{"formula": "rhombohedral AuInO2", "sg": "#166", "case": "neutral Au_In, supercell of 28 atoms", "xc": "LDA", "density of states within about 0.4 eV of the Fermi level [states/eV per atom]": 0.290}
{"formula": "rhombohedral Li2PtOsO6", "sg": "#148", "case": "Ta_Os, 1 of 4 replaced", "xc": "PBE", "density of states within about 0.4 eV of the Fermi level [states/eV per atom]": 0.370}
{"formula": "orthorhombic ordered TiSi0.75Ge0.25", "sg": "#65", "case": "Sc_Ti (site 1 of 2), x_Sc = 25%", "xc": "MS2", "density of states within about 0.4 eV of the Fermi level [states/eV per atom]": 0.603}
{"formula": "ThCr2Si2-type BaRh2As2", "sg": "I4/mmm", "case": "Si substituting for As, 1 in 10", "xc": "r2SCAN", "density of states within about 0.4 eV of the Fermi level [states/eV per atom]": 0.624}
{"formula": "hexagonal NbMoS2Se2", "sg": "#187", "case": "neutral V_Mo, supercell of 24 atoms", "xc": "LDA", "density of states within about 0.4 eV of the Fermi level [states/eV per atom]": 0.700}
{"formula": "fcc Ir", "xc": "r2SCAN+rVV10", "density of states within about 0.4 eV of the Fermi level [states/eV per atom]": 0.874}
{"formula": "trigonal SnPtSSe3", "sg": "#156", "case": "neutral V_Sn, supercell of 24 atoms", "xc": "PBE+D3(BJ)", "density of states within about 0.4 eV of the Fermi level [states/eV per atom]": 0.472}
{"formula": "hexagonal MoVS4", "sg": "#187", "xc": "LDA", "density of states within about 0.4 eV of the Fermi level [states/eV per atom]": 0.402, "largest spin moment on one atom [μB]": 0.000}
{"formula": "Si2CGe", "sg": "P3m1", "case": "neutral C vacancy, under +2% of biaxial strain in the (0001) plane (on the ordered crystal's own axes), 36-atom cell", "xc": "GFN1-xTB (tight binding)", "density of states within about 0.4 eV of the Fermi level [states/eV per atom]": 0.195}
{"formula": "Si3CGe2", "sg": "Cm", "case": "neutral Ge-on-Si antisite (next to 1 C), 30-atom cell", "xc": "GFN1-xTB (tight binding)", "density of states within about 0.4 eV of the Fermi level [states/eV per atom]": 0.071}
{"formula": "monoclinic TiPtPd2Si4", "sg": "#6", "case": "neutral Si_Pt, supercell of 32 atoms", "xc": "LDA", "density of states within about 0.4 eV of the Fermi level [states/eV per atom]": 0.418}
{"formula": "tetragonal Fe2Co3Cu3", "sg": "#99", "xc": "LDA", "density of states within about 0.4 eV of the Fermi level [states/eV per atom]": 0.988, "spin polarisation near the Fermi level [%]": -36.22, "largest spin moment on one atom [μB]": 2.524}
{"formula": "rhombohedral AuAg", "sg": "#166", "case": "neutral Au_Ag, supercell of 32 atoms", "xc": "PBE", "density of states within about 0.4 eV of the Fermi level [states/eV per atom]": 0.282}
{"formula": "BC8 Ge", "case": "Al_Ge, 1 of 32 replaced", "xc": "GFN1-xTB (tight binding)", "density of states within about 0.4 eV of the Fermi level [states/eV per atom]": 0.226}
{"formula": "monoclinic HfNbAl6", "sg": "#12", "xc": "PBE", "density of states within about 0.4 eV of the Fermi level [states/eV per atom]": 0.266}
{"formula": "rhombohedral Ti4NbC2N3", "sg": "#160", "case": "O_N (site 1 of 3), x_O = 8.33%", "xc": "PBEsol", "density of states within about 0.4 eV of the Fermi level [states/eV per atom]": 0.365}
{"formula": "cubic Si4GeC3", "sg": "#215", "xc": "TPSS", "remark": "doubtful", "density of states within about 0.4 eV of the Fermi level [states/eV per atom]": 0.111}
{"formula": "monoclinic NbWSe2S2", "sg": "#6", "xc": "LDA", "remark": "doubtful", "density of states within about 0.4 eV of the Fermi level [states/eV per atom]": 0.456}
{"formula": "cubic ordered Ba0.5Sr0.5NbO3", "sg": "#225", "case": "neutral Ba_i, supercell of 30 atoms", "xc": "revPBE", "density of states within about 0.4 eV of the Fermi level [states/eV per atom]": 0.271}
{"formula": "monoclinic TiHf3NbC5", "sg": "#8", "case": "neutral Ti_Hf (site 1 of 3), supercell of 30 atoms", "xc": "optB88-vdW", "density of states within about 0.4 eV of the Fermi level [states/eV per atom]": 0.222}
{"formula": "hexagonal Li2AuP", "sg": "#194", "case": "Mg_Au, x_Mg = 25%", "xc": "revPBE", "density of states within about 0.4 eV of the Fermi level [states/eV per atom]": 0.124}
{"formula": "shandite-type Rh3Pb2Se2", "case": "neutral V_Se, supercell of 28 atoms", "xc": "r2SCAN", "density of states within about 0.4 eV of the Fermi level [states/eV per atom]": 0.509}
{"formula": "Fe3NiB4", "sg": "Imm2", "xc": "PBEsol", "density of states within about 0.4 eV of the Fermi level [states/eV per atom]": 0.587, "spin polarisation near the Fermi level [%]": -48.73, "largest spin moment on one atom [μB]": 1.344}
{"formula": "SiC", "sg": "I4/mmm", "case": "N substituting for C, under +2% of biaxial strain in the (001) plane, 1 in 16", "xc": "GFN1-xTB (tight binding)", "remark": "doubtful: it relaxed to a cell whose proportions differ from the given one's by over 8%", "density of states within about 0.4 eV of the Fermi level [states/eV per atom]": 0.060}
{"formula": "rhombohedral ordered In0.5Ga0.5Bi", "sg": "#166", "case": "Ge_In, 1 of 7 replaced", "xc": "PBE", "density of states within about 0.4 eV of the Fermi level [states/eV per atom]": 0.589}
{"formula": "hexagonal TaMoSe4", "sg": "#187", "case": "I_Se (next to 3 Mo), 1 of 16 replaced", "xc": "rVV10", "density of states within about 0.4 eV of the Fermi level [states/eV per atom]": 0.408}
{"formula": "orthorhombic NbPt2Si3", "sg": "#26", "xc": "optB88-vdW", "density of states within about 0.4 eV of the Fermi level [states/eV per atom]": 0.313}
{"formula": "tetragonal RuFe2Ni3", "sg": "#123", "xc": "PBE", "density of states within about 0.4 eV of the Fermi level [states/eV per atom]": 0.956, "spin polarisation near the Fermi level [%]": -24.53, "largest spin moment on one atom [μB]": 2.781}
{"formula": "EuAu5", "sg": "P6/mmm", "xc": "PBE", "remark": "doubtful", "density of states within about 0.4 eV of the Fermi level [states/eV per atom]": 0.906, "spin polarisation near the Fermi level [%]": 58.76}
{"formula": "monoclinic Al8C3Si3", "sg": "#8", "xc": "PBE", "density of states within about 0.4 eV of the Fermi level [states/eV per atom]": 0.190}
{"formula": "orthorhombic YbBiSb", "sg": "#38", "case": "Si_Sb (next to 4 Bi, 2 Sb and 6 Yb), 1 of 12 replaced", "xc": "PBE", "density of states within about 0.4 eV of the Fermi level [states/eV per atom]": 1.323}
{"formula": "hexagonal Ti3V2Ge3", "sg": "#193", "case": "Fe_V, 1 of 8 replaced", "xc": "PBE", "density of states within about 0.4 eV of the Fermi level [states/eV per atom]": 0.786, "spin polarisation near the Fermi level [%]": 1.06, "net spin moment of the cell [μB]": 2.123, "largest spin moment on one atom [μB]": 1.933}